Calculated properties

compound, system, theory, remark, result
Ge(110) surface covered with adsorbed hydrogen, "reaction Ga(CH3)3(g) + H* → Ga(CH3)2* + CH4(g) (exchange with a surface group; the two bonds swap partners) at a surface Ge atom, surface cell area 1.36 nm²", transition-state theory on ωB97M-V//r²SCAN+rVV10, not checked against measurements, "log rate (base 10, s⁻¹ per free site) with the gas at 1 Torr as the initial state, at 300 °C -8.9; log rate (base 10, s⁻¹ per free site) with the gas at 1 Torr as the initial state, at 400 °C -7.6; log rate (base 10, s⁻¹ per free site) with the gas at 1 Torr as the initial state, at 500 °C -6.6; lg(k/s⁻¹), adsorbed state → TS, at 300 °C -0.1; lg(k/s⁻¹), adsorbed state → TS, at 400 °C 1.6; lg(k/s⁻¹), adsorbed state → TS, at 500 °C 3.0"
hydroxylated α-cristobalite SiO2(101) with 4.9 single silanols per nm², "reaction O-Ni(C5H5)* + HCOOH → O-Ni(O2CH)* + CpH (co-reactant's ligand exchange; following O-H* + NiCp2 → O-Ni(C5H5)* + CpH; the grafted Ni is bonded to one O of the surface), surface cell area 1.63 nm²", transition-state theory on RPBE//r²SCAN+rVV10, r2SCAN+rVV10 missed its lab check on barriers; a barrierless path may exist; a higher saddle may lie on the way; a spin crossing wasn't calculated, "log rate (base 10, s⁻¹ per free site) with the gas at 1 Torr as the initial state, at 100 °C -9.9; log rate (base 10, s⁻¹ per free site) with the gas at 1 Torr as the initial state, at 200 °C -7.8; log rate (base 10, s⁻¹ per free site) with the gas at 1 Torr as the initial state, at 300 °C -6.4; log rate (base 10, s⁻¹ per free site) with the gas at 1 Torr as the initial state, at 400 °C -5.5"